Relaxed structures from a DFT study of Cr at the Σ5 (210)[001] symmetric tilt grain boundary in bcc Mo

They can include metastable forms and reference structures, such as a clean host or a free molecule. Learned potentials proposed many of the starting structures, and made any amorphous part.

A periodic cell (1 Cr and 145 Mo atoms, net moment 2.8 μB), relaxed in r2SCAN with the first 21 atoms held:
146
Lattice="12.6031 0 0 0 7.0453 0 0 0 26.1918" pbc="T T T"
Mo 9.452 1.679 0
Mo 4.401 1.765 0.131
Mo 6.965 1.769 0.29
Mo 2.405 4.184 1.033
Mo 5.536 4.225 1.046
Mo 8.645 4.182 1.039
Mo 11.814 4.15 1.012
Mo 0.781 6.439 1.406
Mo 10.29 6.401 1.434
Mo 7.126 6.347 1.508
Mo 3.927 6.376 1.476
Mo 11.779 6.347 24.684
Mo 2.375 6.376 24.716
Mo 5.52 6.439 24.786
Mo 8.614 6.401 24.758
Mo 0.765 4.225 25.146
Mo 3.897 4.184 25.158
Mo 7.091 4.15 25.18
Mo 10.26 4.182 25.152
Mo 11.94 1.769 25.902
Mo 1.901 1.765 26.061
Mo 11.821 1.42 2.276
Mo 2.429 1.407 2.367
Mo 5.533 1.388 2.485
Mo 8.663 1.394 2.454
Mo 0.814 3.527 3.029
Mo 10.243 3.527 3.043
Mo 3.978 3.535 3.069
Mo 7.097 3.531 3.093
Mo 2.382 5.665 3.698
Mo 5.533 5.656 3.744
Mo 8.684 5.655 3.726
Mo 11.837 5.667 3.663
Mo 0.803 0.694 4.402
Mo 10.266 0.692 4.427
Mo 3.951 0.698 4.452
Mo 7.107 0.696 4.468
Mo 2.379 2.833 5.134
Mo 11.83 2.831 5.109
Mo 5.531 2.837 5.199
Mo 8.68 2.832 5.176
Mo 0.805 4.938 5.811
Mo 3.957 4.942 5.845
Mo 10.256 4.935 5.824
Mo 7.107 4.947 5.87
Mo 2.381 0.003 6.532
Mo 11.831 0.001 6.509
Mo 5.531 0.002 6.587
Mo 8.683 0.001 6.568
Mo 0.803 2.106 7.226
Mo 3.953 2.113 7.271
Mo 7.104 2.115 7.284
Mo 10.256 2.107 7.251
Mo 2.381 4.214 7.922
Mo 11.832 4.212 7.9
Mo 5.532 4.215 7.981
Mo 8.681 4.213 7.956
Mo 0.803 6.356 8.627
Mo 10.254 6.354 8.646
Mo 3.962 6.357 8.668
Mo 7.103 6.367 8.714
Mo 2.376 1.387 9.375
Mo 5.522 1.385 9.441
Mo 8.682 1.387 9.417
Mo 11.83 1.388 9.358
Mo 0.79 3.518 10.002
Mo 3.932 3.524 10.048
Mo 10.276 3.515 10.024
Mo 7.107 3.52 10.069
Mo 2.358 5.654 10.639
Mo 11.835 5.663 10.617
Mo 8.756 5.626 10.706
Mo 5.477 5.608 10.785
Mo 0.815 0.704 11.589
Mo 10.176 0.673 11.628
Mo 4.032 0.653 11.655
Cr 7.085 0.597 11.874
Mo 11.834 2.827 12.046
Mo 2.342 2.859 12.052
Mo 5.495 2.948 12.087
Mo 8.712 2.923 12.072
Mo 0.689 5.27 12.8
Mo 10.744 5.293 12.98
Mo 3.175 5.355 13.081
Mo 8.25 5.293 13.214
Mo 5.665 5.293 13.357
Mo 7.073 2.828 14.136
Mo 0.789 2.891 14.106
Mo 3.963 2.869 14.134
Mo 10.198 2.868 14.133
Mo 2.309 0.641 14.528
Mo 11.83 0.611 14.503
Mo 5.465 0.705 14.622
Mo 8.688 0.683 14.601
Mo 0.781 5.627 15.365
Mo 10.177 5.643 15.475
Mo 3.943 5.657 15.54
Mo 7.073 5.676 15.566
Mo 2.36 3.524 16.135
Mo 11.789 3.523 16.124
Mo 5.51 3.529 16.181
Mo 8.625 3.523 16.168
Mo 0.766 1.38 16.757
Mo 3.919 1.398 16.819
Mo 7.069 1.401 16.844
Mo 10.22 1.388 16.797
Mo 2.337 6.359 17.517
Mo 8.648 6.353 17.549
Mo 11.799 6.356 17.499
Mo 5.496 6.354 17.563
Mo 0.771 4.218 18.205
Mo 10.222 4.218 18.236
Mo 3.921 4.219 18.265
Mo 7.071 4.216 18.292
Mo 2.344 2.116 18.919
Mo 8.645 2.109 18.945
Mo 11.796 2.114 18.909
Mo 5.494 2.11 18.957
Mo 0.77 0.004 19.604
Mo 10.22 0.003 19.63
Mo 3.918 0.006 19.657
Mo 7.069 0.003 19.684
Mo 2.345 4.946 20.344
Mo 11.798 4.945 20.328
Mo 5.496 4.939 20.381
Mo 8.648 4.939 20.368
Mo 0.768 2.838 20.993
Mo 10.22 2.835 21.02
Mo 3.917 2.836 21.052
Mo 7.067 2.834 21.083
Mo 2.349 0.699 21.743
Mo 11.797 0.697 21.725
Mo 5.496 0.696 21.788
Mo 8.636 0.694 21.769
Mo 0.771 5.657 22.446
Mo 3.921 5.666 22.493
Mo 7.069 5.67 22.53
Mo 10.221 5.659 22.468
Mo 2.327 3.537 23.121
Mo 8.663 3.53 23.149
Mo 11.812 3.53 23.101
Mo 5.489 3.528 23.163
Mo 0.766 1.388 23.708
Mo 10.24 1.397 23.739
Mo 3.869 1.409 23.821
Mo 7.08 1.423 23.917

A periodic cell (1 Cr and 145 Mo atoms), relaxed in r2SCAN with the first 21 atoms held:
146
Lattice="12.6031 0 0 0 7.0453 0 0 0 26.1918" pbc="T T T"
Mo 9.452 1.679 0
Mo 4.401 1.765 0.131
Mo 6.965 1.769 0.29
Mo 2.405 4.184 1.033
Mo 5.536 4.225 1.046
Mo 8.645 4.182 1.039
Mo 11.814 4.15 1.012
Mo 0.781 6.439 1.406
Mo 10.29 6.401 1.434
Mo 7.126 6.347 1.508
Mo 3.927 6.376 1.476
Mo 11.779 6.347 24.684
Mo 2.375 6.376 24.716
Mo 5.52 6.439 24.786
Mo 8.614 6.401 24.758
Mo 0.765 4.225 25.146
Mo 3.897 4.184 25.158
Mo 7.091 4.15 25.18
Mo 10.26 4.182 25.152
Mo 11.94 1.769 25.902
Mo 1.901 1.765 26.061
Mo 11.827 1.421 2.279
Mo 2.436 1.409 2.373
Mo 5.539 1.388 2.487
Mo 8.67 1.395 2.455
Mo 0.821 3.528 3.033
Mo 10.251 3.527 3.046
Mo 3.984 3.537 3.075
Mo 7.104 3.529 3.093
Mo 2.392 5.665 3.706
Mo 5.542 5.657 3.748
Mo 8.695 5.656 3.728
Mo 11.848 5.668 3.667
Mo 0.816 0.696 4.409
Mo 10.279 0.691 4.427
Mo 3.962 0.697 4.455
Mo 7.118 0.696 4.472
Mo 2.394 2.834 5.147
Mo 11.847 2.833 5.117
Mo 5.543 2.838 5.204
Mo 8.695 2.833 5.176
Mo 0.823 4.938 5.823
Mo 10.275 4.936 5.83
Mo 3.971 4.944 5.856
Mo 7.122 4.943 5.868
Mo 2.399 0.004 6.548
Mo 11.852 0.002 6.518
Mo 5.546 0.002 6.594
Mo 8.703 0 6.567
Mo 0.824 2.107 7.245
Mo 3.971 2.11 7.28
Mo 7.123 2.111 7.289
Mo 10.277 2.105 7.255
Mo 2.403 4.218 7.94
Mo 11.857 4.216 7.911
Mo 5.554 4.216 7.993
Mo 8.707 4.215 7.962
Mo 0.83 6.354 8.651
Mo 3.983 6.355 8.692
Mo 7.125 6.354 8.698
Mo 10.277 6.351 8.657
Mo 2.403 1.393 9.394
Mo 5.556 1.374 9.443
Mo 8.704 1.384 9.402
Mo 11.853 1.396 9.362
Mo 0.816 3.53 10.019
Mo 10.298 3.517 10.031
Mo 3.965 3.515 10.062
Mo 7.138 3.518 10.068
Mo 11.865 5.67 10.638
Mo 8.758 5.643 10.728
Mo 2.409 5.654 10.694
Mo 5.571 5.62 10.831
Mo 0.839 0.717 11.602
Mo 10.24 0.676 11.625
Mo 3.991 0.615 11.713
Mo 7.083 0.62 11.697
Mo 11.851 2.833 12.054
Mo 2.37 2.912 12.074
Mo 5.528 2.902 12.087
Mo 8.717 2.866 12.063
Mo 0.739 5.297 12.823
Mo 10.71 5.275 12.974
Cr 3.135 5.432 13.099
Mo 8.162 5.283 13.204
Mo 5.537 5.295 13.372
Mo 7.05 2.836 14.139
Mo 0.774 2.904 14.104
Mo 3.928 2.906 14.116
Mo 10.188 2.865 14.131
Mo 2.308 0.616 14.477
Mo 11.817 0.616 14.496
Mo 5.464 0.717 14.591
Mo 8.663 0.673 14.564
Mo 0.737 5.621 15.364
Mo 10.144 5.639 15.456
Mo 3.891 5.655 15.501
Mo 7.037 5.667 15.553
Mo 2.333 3.515 16.13
Mo 11.763 3.517 16.125
Mo 5.477 3.528 16.173
Mo 8.601 3.515 16.16
Mo 0.741 1.374 16.749
Mo 3.896 1.393 16.799
Mo 7.047 1.394 16.828
Mo 10.197 1.381 16.79
Mo 2.317 6.355 17.5
Mo 5.47 6.353 17.542
Mo 8.627 6.351 17.534
Mo 11.777 6.352 17.493
Mo 0.749 4.215 18.201
Mo 10.2 4.215 18.228
Mo 3.9 4.218 18.253
Mo 7.049 4.213 18.28
Mo 2.326 2.11 18.911
Mo 5.475 2.106 18.947
Mo 8.624 2.106 18.937
Mo 11.777 2.109 18.904
Mo 0.754 0.001 19.597
Mo 3.901 0.003 19.645
Mo 10.201 0 19.625
Mo 7.051 0.001 19.672
Mo 2.331 4.944 20.336
Mo 11.783 4.942 20.323
Mo 5.481 4.937 20.37
Mo 8.631 4.937 20.36
Mo 0.755 2.835 20.989
Mo 3.904 2.833 21.044
Mo 10.205 2.834 21.015
Mo 7.054 2.832 21.076
Mo 2.339 0.697 21.738
Mo 11.786 0.695 21.72
Mo 5.484 0.695 21.781
Mo 8.624 0.693 21.765
Mo 0.761 5.655 22.443
Mo 3.911 5.663 22.486
Mo 7.058 5.669 22.524
Mo 10.211 5.658 22.465
Mo 2.321 3.536 23.118
Mo 8.656 3.529 23.145
Mo 11.805 3.529 23.098
Mo 5.483 3.528 23.159
Mo 0.761 1.387 23.706
Mo 10.234 1.397 23.737
Mo 3.864 1.407 23.817
Mo 7.074 1.422 23.915

A slab (1 Cr and 145 Mo atoms, net moment 3.5 μB), relaxed in r2SCAN with the first 21 atoms held:
146
Lattice="12.6031 0 0 0 7.0453 0 0 0 38.36" pbc="T T F"
Mo 2.376 6.385 17.696
Mo 5.518 6.445 17.735
Mo 8.611 6.407 17.716
Mo 11.773 6.369 17.674
Mo 0.765 4.234 18.107
Mo 3.894 4.19 18.112
Mo 7.087 4.167 18.13
Mo 10.257 4.192 18.113
Mo 11.947 1.785 18.876
Mo 1.913 1.766 19.008
Mo 9.458 1.677 19.153
Mo 4.397 1.759 19.28
Mo 6.964 1.787 19.431
Mo 2.398 4.194 20.187
Mo 5.528 4.236 20.19
Mo 8.638 4.195 20.188
Mo 11.805 4.174 20.171
Mo 0.776 6.447 20.563
Mo 3.915 6.391 20.597
Mo 7.118 6.372 20.633
Mo 10.282 6.41 20.575
Mo 8.633 4.851 6.518
Mo 7.1 2.841 7.118
Mo 10.176 2.847 7.115
Mo 0.75 2.716 7.158
Mo 3.939 2.712 7.163
Mo 2.343 0.804 7.707
Mo 5.485 0.764 7.741
Mo 8.642 0.831 7.697
Mo 11.802 0.766 7.725
Mo 7.088 5.631 8.333
Mo 10.192 5.638 8.325
Mo 0.746 5.738 8.409
Mo 3.937 5.732 8.418
Mo 2.343 3.548 9.034
Mo 11.8 3.562 9.046
Mo 8.641 3.533 9.124
Mo 5.485 3.558 9.063
Mo 0.774 1.423 9.799
Mo 3.911 1.42 9.811
Mo 7.055 1.409 9.791
Mo 10.227 1.412 9.779
Mo 2.343 6.349 10.447
Mo 5.482 6.348 10.492
Mo 8.639 6.351 10.464
Mo 11.803 6.352 10.473
Mo 0.771 4.238 11.173
Mo 3.914 4.237 11.192
Mo 7.059 4.244 11.208
Mo 10.222 4.247 11.189
Mo 2.345 2.126 11.898
Mo 5.495 2.135 11.907
Mo 8.639 2.123 11.913
Mo 11.79 2.135 11.888
Mo 0.767 0.014 12.583
Mo 3.925 0.015 12.604
Mo 7.063 0.021 12.627
Mo 10.21 0.019 12.597
Mo 2.346 4.968 13.298
Mo 5.495 4.955 13.328
Mo 8.638 4.962 13.309
Mo 11.791 4.963 13.298
Mo 0.765 2.857 13.963
Mo 3.92 2.852 14.002
Mo 7.066 2.852 14.026
Mo 10.214 2.856 13.983
Mo 2.35 0.714 14.718
Mo 5.496 0.713 14.735
Mo 8.631 0.708 14.724
Mo 11.791 0.713 14.694
Mo 0.768 5.674 15.416
Mo 3.922 5.681 15.441
Mo 10.214 5.676 15.433
Mo 7.065 5.687 15.474
Mo 5.486 3.545 16.111
Mo 8.657 3.55 16.095
Mo 11.807 3.549 16.069
Mo 2.324 3.556 16.082
Mo 0.762 1.405 16.671
Mo 10.237 1.412 16.703
Mo 3.874 1.421 16.771
Mo 7.081 1.434 16.866
Mo 11.808 1.435 21.445
Mo 2.418 1.423 21.526
Mo 5.528 1.408 21.632
Mo 8.655 1.413 21.605
Mo 0.803 3.542 22.18
Mo 7.088 3.549 22.225
Mo 10.235 3.549 22.194
Mo 3.967 3.555 22.211
Mo 11.83 5.686 22.835
Mo 2.367 5.682 22.859
Mo 5.522 5.677 22.889
Mo 8.68 5.678 22.877
Mo 0.795 0.711 23.561
Mo 3.938 0.712 23.582
Mo 7.102 0.714 23.604
Mo 10.263 0.709 23.569
Mo 2.369 2.857 24.297
Mo 5.523 2.862 24.339
Mo 8.679 2.858 24.325
Mo 11.828 2.856 24.28
Mo 0.795 4.951 24.963
Mo 3.943 4.961 24.989
Mo 7.101 4.96 24.994
Mo 10.256 4.956 24.978
Mo 2.365 0.03 25.695
Mo 5.521 0.028 25.723
Mo 8.682 0.027 25.715
Mo 11.829 0.031 25.68
Mo 0.796 2.131 26.388
Mo 3.943 2.125 26.399
Mo 7.101 2.135 26.421
Mo 10.255 2.124 26.392
Mo 2.371 4.253 27.103
Mo 5.527 4.257 27.122
Mo 8.674 4.255 27.115
Mo 11.826 4.252 27.095
Mo 0.796 6.342 27.796
Mo 10.251 6.349 27.81
Mo 3.948 6.351 27.818
Mo 7.1 6.351 27.813
Mo 2.374 1.413 28.539
Mo 5.53 1.428 28.542
Mo 8.671 1.427 28.537
Mo 11.824 1.412 28.533
Mo 0.798 3.533 29.188
Mo 3.945 3.528 29.189
Mo 10.253 3.527 29.183
Mo 7.099 3.558 29.25
Mo 5.504 5.7 29.942
Mo 8.695 5.699 29.939
Mo 2.368 5.658 29.982
Mo 11.83 5.656 29.979
Mo 7.1 0.731 30.603
Mo 0.797 0.782 30.576
Mo 3.943 0.793 30.606
Mo 10.255 0.792 30.6
Mo 8.71 2.849 31.231
Mo 5.49 2.851 31.233
Mo 2.361 2.888 31.277
Mo 11.836 2.885 31.274
Mo 0.795 4.819 31.841
Mo 3.989 4.84 31.819
Mo 10.21 4.84 31.815
Cr 7.101 4.966 31.995

A slab (1 Cr and 145 Mo atoms, net moment 3.4 μB), relaxed in r2SCAN with the first 21 atoms held:
146
Lattice="12.6031 0 0 0 7.0453 0 0 0 38.36" pbc="T T F"
Mo 2.376 6.385 17.696
Mo 5.518 6.445 17.735
Mo 8.611 6.407 17.716
Mo 11.773 6.369 17.674
Mo 0.765 4.234 18.107
Mo 3.894 4.19 18.112
Mo 7.087 4.167 18.13
Mo 10.257 4.192 18.113
Mo 11.947 1.785 18.876
Mo 1.913 1.766 19.008
Mo 9.458 1.677 19.153
Mo 4.397 1.759 19.28
Mo 6.964 1.787 19.431
Mo 2.398 4.194 20.187
Mo 5.528 4.236 20.19
Mo 8.638 4.195 20.188
Mo 11.805 4.174 20.171
Mo 0.776 6.447 20.563
Mo 3.915 6.391 20.597
Mo 7.118 6.372 20.633
Mo 10.282 6.41 20.575
Cr 11.744 4.967 6.386
Mo 8.685 4.811 6.481
Mo 5.512 4.875 6.502
Mo 7.076 2.87 7.045
Mo 0.757 2.762 7.126
Mo 10.169 2.838 7.061
Mo 3.971 2.854 7.116
Mo 2.346 0.762 7.716
Mo 5.478 0.799 7.71
Mo 8.628 0.784 7.717
Mo 11.809 0.765 7.679
Mo 7.047 5.64 8.324
Mo 3.924 5.67 8.341
Mo 0.806 5.725 8.38
Mo 10.176 5.679 8.362
Mo 11.798 3.544 9.045
Mo 5.492 3.523 9.117
Mo 8.638 3.526 9.123
Mo 2.343 3.555 9.052
Mo 0.773 1.424 9.777
Mo 3.905 1.415 9.781
Mo 7.066 1.403 9.778
Mo 10.229 1.42 9.765
Mo 2.341 6.345 10.474
Mo 5.485 6.345 10.488
Mo 8.647 6.346 10.51
Mo 11.805 6.351 10.463
Mo 0.768 4.246 11.172
Mo 3.913 4.247 11.192
Mo 7.067 4.247 11.214
Mo 10.223 4.249 11.187
Mo 2.345 2.129 11.89
Mo 5.495 2.124 11.915
Mo 8.639 2.127 11.91
Mo 11.791 2.128 11.88
Mo 0.768 0.019 12.574
Mo 3.922 0.021 12.605
Mo 7.064 0.026 12.627
Mo 10.208 0.021 12.589
Mo 2.346 4.961 13.311
Mo 5.495 4.954 13.328
Mo 8.638 4.95 13.326
Mo 11.793 4.961 13.295
Mo 0.768 2.857 13.958
Mo 3.921 2.854 14
Mo 7.068 2.851 14.026
Mo 10.215 2.854 13.98
Mo 2.352 0.712 14.712
Mo 5.497 0.709 14.739
Mo 8.633 0.706 14.725
Mo 11.793 0.711 14.698
Mo 0.769 5.674 15.41
Mo 3.924 5.681 15.441
Mo 10.215 5.674 15.425
Mo 7.065 5.684 15.471
Mo 5.485 3.544 16.112
Mo 8.659 3.544 16.105
Mo 11.808 3.55 16.071
Mo 2.324 3.552 16.087
Mo 0.764 1.405 16.667
Mo 10.24 1.41 16.7
Mo 3.874 1.42 16.769
Mo 7.082 1.432 16.864
Mo 11.809 1.438 21.444
Mo 2.418 1.425 21.524
Mo 5.529 1.411 21.631
Mo 8.657 1.416 21.605
Mo 0.803 3.545 22.181
Mo 7.088 3.55 22.227
Mo 3.966 3.561 22.217
Mo 10.236 3.557 22.202
Mo 11.829 5.689 22.836
Mo 2.369 5.685 22.86
Mo 5.522 5.679 22.886
Mo 8.679 5.68 22.875
Mo 0.795 0.717 23.565
Mo 3.94 0.714 23.581
Mo 7.102 0.717 23.61
Mo 10.263 0.711 23.568
Mo 2.37 2.859 24.298
Mo 5.525 2.865 24.338
Mo 8.678 2.861 24.324
Mo 11.829 2.857 24.28
Mo 0.795 4.955 24.96
Mo 3.944 4.973 25.004
Mo 7.102 4.962 24.991
Mo 10.256 4.968 24.994
Mo 2.364 0.028 25.696
Mo 5.524 0.029 25.719
Mo 8.681 0.027 25.712
Mo 11.833 0.028 25.682
Mo 0.797 2.143 26.397
Mo 3.944 2.121 26.396
Mo 7.102 2.143 26.417
Mo 10.255 2.12 26.39
Mo 2.369 4.255 27.104
Mo 5.527 4.258 27.122
Mo 8.676 4.257 27.115
Mo 11.83 4.254 27.097
Mo 0.797 6.353 27.781
Mo 7.101 6.356 27.802
Mo 10.253 6.359 27.85
Mo 3.946 6.36 27.857
Mo 2.365 1.42 28.522
Mo 5.532 1.423 28.535
Mo 8.671 1.422 28.529
Mo 11.834 1.419 28.517
Mo 3.948 3.534 29.18
Mo 10.252 3.533 29.174
Mo 0.799 3.577 29.224
Mo 7.1 3.58 29.241
Mo 2.381 5.669 29.965
Mo 5.515 5.675 29.972
Mo 8.687 5.674 29.968
Mo 11.82 5.667 29.961
Mo 0.798 0.767 30.543
Mo 7.1 0.768 30.559
Mo 3.948 0.864 30.632
Mo 10.252 0.864 30.626
Mo 2.389 2.85 31.202
Mo 11.811 2.848 31.199
Mo 5.501 2.855 31.207
Mo 8.7 2.853 31.204
Mo 3.942 4.861 31.766
Mo 10.259 4.862 31.761

A slab (1 Cr and 146 Mo atoms, net moment 3.5 μB), relaxed in r2SCAN with the first 21 atoms held:
147
Lattice="12.6031 0 0 0 7.0453 0 0 0 38.36" pbc="T T F"
Mo 2.376 6.385 17.696
Mo 5.518 6.445 17.735
Mo 8.611 6.407 17.716
Mo 11.773 6.369 17.674
Mo 0.765 4.234 18.107
Mo 3.894 4.19 18.112
Mo 7.087 4.167 18.13
Mo 10.257 4.192 18.113
Mo 11.947 1.785 18.876
Mo 1.913 1.766 19.008
Mo 9.458 1.677 19.153
Mo 4.397 1.759 19.28
Mo 6.964 1.787 19.431
Mo 2.398 4.194 20.187
Mo 5.528 4.236 20.19
Mo 8.638 4.195 20.188
Mo 11.805 4.174 20.171
Mo 0.776 6.447 20.563
Mo 3.915 6.391 20.597
Mo 7.118 6.372 20.633
Mo 10.282 6.41 20.575
Mo 5.482 4.866 6.501
Mo 8.651 4.864 6.497
Mo 0.768 2.695 7.139
Mo 3.972 2.868 7.113
Mo 7.068 2.872 7.06
Mo 10.162 2.87 7.109
Mo 2.329 0.794 7.702
Mo 5.486 0.789 7.721
Mo 8.65 0.788 7.716
Mo 11.81 0.796 7.699
Mo 7.067 5.641 8.32
Mo 3.933 5.659 8.335
Mo 10.203 5.661 8.33
Mo 0.767 5.752 8.42
Mo 2.341 3.555 9.048
Mo 11.796 3.556 9.044
Mo 5.494 3.533 9.12
Mo 8.642 3.532 9.116
Mo 0.768 1.43 9.794
Mo 3.904 1.418 9.778
Mo 7.067 1.4 9.782
Mo 10.232 1.419 9.771
Mo 2.332 6.351 10.459
Mo 5.479 6.352 10.503
Mo 8.656 6.352 10.497
Mo 11.806 6.352 10.455
Mo 0.768 4.242 11.176
Mo 3.912 4.25 11.189
Mo 7.067 4.252 11.216
Mo 10.225 4.251 11.18
Mo 2.347 2.13 11.891
Mo 5.497 2.13 11.915
Mo 8.637 2.13 11.91
Mo 11.792 2.129 11.886
Mo 0.77 0.019 12.575
Mo 3.926 0.023 12.603
Mo 7.066 0.028 12.628
Mo 10.209 0.022 12.59
Mo 2.347 4.965 13.306
Mo 5.496 4.956 13.329
Mo 8.637 4.957 13.322
Mo 11.793 4.966 13.296
Mo 0.768 2.858 13.96
Mo 3.921 2.856 13.999
Mo 7.067 2.852 14.026
Mo 10.214 2.858 13.978
Mo 2.351 0.714 14.714
Mo 5.496 0.712 14.736
Mo 8.633 0.709 14.724
Mo 11.792 0.714 14.699
Mo 0.769 5.676 15.411
Mo 3.923 5.682 15.441
Mo 10.214 5.676 15.427
Mo 7.066 5.686 15.47
Mo 5.485 3.546 16.111
Mo 8.66 3.548 16.102
Mo 2.324 3.556 16.086
Mo 11.808 3.552 16.071
Mo 0.764 1.407 16.667
Mo 10.239 1.412 16.7
Mo 3.874 1.421 16.77
Mo 7.082 1.433 16.865
Mo 11.808 1.436 21.446
Mo 2.417 1.424 21.525
Mo 5.528 1.409 21.632
Mo 8.655 1.415 21.605
Mo 0.802 3.544 22.18
Mo 3.967 3.556 22.211
Mo 7.088 3.55 22.225
Mo 10.235 3.551 22.194
Mo 11.829 5.688 22.835
Mo 2.367 5.684 22.859
Mo 5.522 5.678 22.888
Mo 8.679 5.68 22.877
Mo 0.795 0.714 23.561
Mo 3.938 0.714 23.582
Mo 7.102 0.717 23.604
Mo 10.263 0.711 23.569
Mo 2.369 2.859 24.297
Mo 5.522 2.864 24.339
Mo 8.679 2.86 24.325
Mo 11.828 2.858 24.28
Mo 0.795 4.953 24.962
Mo 3.943 4.964 24.989
Mo 7.101 4.963 24.994
Mo 10.256 4.959 24.978
Mo 2.365 0.033 25.695
Mo 5.521 0.031 25.722
Mo 8.682 0.03 25.715
Mo 11.829 0.034 25.68
Mo 0.796 2.134 26.388
Mo 3.943 2.128 26.399
Mo 7.101 2.138 26.421
Mo 10.255 2.127 26.392
Mo 2.371 4.256 27.102
Mo 5.527 4.26 27.121
Mo 8.674 4.259 27.115
Mo 11.825 4.255 27.095
Mo 0.796 6.346 27.796
Mo 3.948 6.354 27.818
Mo 7.1 6.354 27.812
Mo 10.251 6.353 27.81
Mo 2.374 1.417 28.538
Mo 5.53 1.432 28.542
Mo 8.671 1.431 28.537
Mo 11.823 1.416 28.533
Mo 0.797 3.537 29.187
Mo 3.945 3.532 29.189
Mo 10.253 3.531 29.183
Mo 7.099 3.562 29.249
Mo 5.503 5.704 29.942
Mo 8.695 5.703 29.938
Mo 2.368 5.662 29.982
Mo 11.83 5.66 29.978
Mo 7.099 0.736 30.603
Mo 0.797 0.787 30.576
Mo 3.943 0.798 30.606
Mo 10.255 0.797 30.6
Mo 5.49 2.855 31.233
Mo 8.709 2.854 31.231
Mo 2.361 2.892 31.277
Mo 11.835 2.889 31.274
Mo 0.795 4.824 31.841
Mo 3.988 4.845 31.818
Mo 10.21 4.845 31.814
Cr 7.1 4.971 31.993

A slab (1 Cr and 146 Mo atoms, net moment 3.2 μB), relaxed in r2SCAN with the first 21 atoms held:
147
Lattice="12.6031 0 0 0 7.0453 0 0 0 38.36" pbc="T T F"
Mo 2.376 6.385 17.696
Mo 5.518 6.445 17.735
Mo 8.611 6.407 17.716
Mo 11.773 6.369 17.674
Mo 0.765 4.234 18.107
Mo 3.894 4.19 18.112
Mo 7.087 4.167 18.13
Mo 10.257 4.192 18.113
Mo 11.947 1.785 18.876
Mo 1.913 1.766 19.008
Mo 9.458 1.677 19.153
Mo 4.397 1.759 19.28
Mo 6.964 1.787 19.431
Mo 2.398 4.194 20.187
Mo 5.528 4.236 20.19
Mo 8.638 4.195 20.188
Mo 11.805 4.174 20.171
Mo 0.776 6.447 20.563
Mo 3.915 6.391 20.597
Mo 7.118 6.372 20.633
Mo 10.282 6.41 20.575
Mo 5.481 4.863 6.501
Mo 8.65 4.861 6.497
Mo 0.768 2.693 7.139
Mo 3.972 2.865 7.113
Mo 7.067 2.87 7.06
Mo 10.162 2.868 7.109
Mo 2.329 0.792 7.703
Mo 5.486 0.787 7.721
Mo 8.65 0.786 7.717
Mo 11.809 0.794 7.7
Mo 7.067 5.639 8.32
Mo 3.933 5.657 8.335
Mo 10.203 5.659 8.33
Mo 0.767 5.75 8.42
Mo 2.341 3.553 9.048
Mo 11.796 3.555 9.044
Mo 5.494 3.531 9.12
Mo 8.642 3.53 9.116
Mo 0.767 1.428 9.794
Mo 3.904 1.417 9.778
Mo 7.067 1.398 9.782
Mo 10.232 1.417 9.771
Mo 2.331 6.35 10.46
Mo 5.479 6.35 10.503
Mo 8.656 6.35 10.497
Mo 11.806 6.35 10.455
Mo 0.767 4.24 11.177
Mo 3.912 4.248 11.189
Mo 10.224 4.249 11.18
Mo 7.067 4.251 11.216
Mo 2.347 2.129 11.891
Mo 5.497 2.129 11.915
Mo 8.637 2.128 11.91
Mo 11.792 2.128 11.886
Mo 0.77 0.018 12.575
Mo 3.926 0.021 12.604
Mo 7.065 0.027 12.628
Mo 10.208 0.02 12.59
Mo 2.346 4.964 13.306
Mo 5.496 4.954 13.329
Mo 8.637 4.955 13.322
Mo 11.793 4.964 13.296
Mo 0.768 2.857 13.96
Mo 3.921 2.855 13.999
Mo 7.067 2.85 14.027
Mo 10.214 2.857 13.978
Mo 2.351 0.713 14.714
Mo 5.496 0.711 14.736
Mo 8.633 0.708 14.725
Mo 11.792 0.713 14.699
Mo 0.769 5.675 15.411
Mo 3.923 5.681 15.441
Mo 10.214 5.675 15.427
Mo 7.065 5.685 15.47
Mo 5.486 3.545 16.111
Mo 8.659 3.547 16.103
Mo 2.324 3.555 16.086
Mo 11.808 3.551 16.071
Mo 0.764 1.407 16.666
Mo 10.239 1.411 16.7
Mo 3.874 1.421 16.77
Mo 7.082 1.432 16.865
Mo 11.807 1.435 21.445
Mo 2.417 1.422 21.524
Mo 5.528 1.408 21.632
Mo 8.656 1.414 21.606
Mo 0.802 3.542 22.181
Mo 7.088 3.548 22.226
Mo 3.967 3.556 22.213
Mo 10.234 3.551 22.197
Mo 11.829 5.687 22.837
Mo 2.368 5.682 22.857
Mo 5.522 5.677 22.886
Mo 8.68 5.677 22.875
Mo 0.794 0.71 23.566
Mo 3.939 0.712 23.581
Mo 7.102 0.714 23.604
Mo 10.263 0.708 23.571
Mo 2.368 2.855 24.297
Mo 5.522 2.862 24.336
Mo 8.68 2.858 24.328
Mo 11.828 2.853 24.281
Mo 0.793 4.947 24.961
Mo 3.942 4.963 24.991
Mo 7.102 4.961 24.991
Mo 10.258 4.957 24.984
Mo 2.362 0.025 25.691
Mo 5.522 0.026 25.72
Mo 8.684 0.02 25.712
Mo 11.831 0.028 25.684
Mo 0.796 2.137 26.39
Mo 3.941 2.124 26.399
Mo 7.102 2.133 26.417
Mo 10.257 2.124 26.398
Mo 2.368 4.255 27.101
Mo 5.529 4.251 27.121
Mo 8.675 4.253 27.123
Mo 11.825 4.251 27.099
Mo 0.797 6.35 27.772
Mo 7.098 6.344 27.822
Mo 3.96 6.351 27.825
Mo 10.239 6.352 27.823
Mo 2.382 1.411 28.524
Mo 5.535 1.427 28.538
Mo 8.661 1.421 28.52
Mo 11.822 1.409 28.533
Mo 0.804 3.537 29.198
Mo 3.953 3.527 29.192
Mo 10.239 3.523 29.209
Mo 7.096 3.569 29.247
Mo 11.821 5.641 29.953
Mo 2.383 5.653 29.961
Mo 5.528 5.689 29.951
Mo 8.662 5.69 29.95
Mo 0.833 0.738 30.586
Mo 3.961 0.819 30.598
Mo 7.102 0.777 30.559
Mo 10.21 0.785 30.627
Mo 5.465 2.879 31.203
Mo 8.717 2.86 31.202
Mo 2.357 2.885 31.276
Mo 11.853 2.873 31.314
Mo 3.906 4.871 31.806
Mo 10.301 4.897 31.827
Mo 0.784 4.838 31.882
Cr 11.85 0.059 32.552
